DFT results

MoTe₂ (molybdenum ditelluride), sheet, two layers, turned 180°, Te over Te by DFT-PBEsol -> EA 2.84 eV
CdCl₂ (cadmium chloride), sheet, two layers, parallel, Cl over Cd by SCAN -> EA 4.06 eV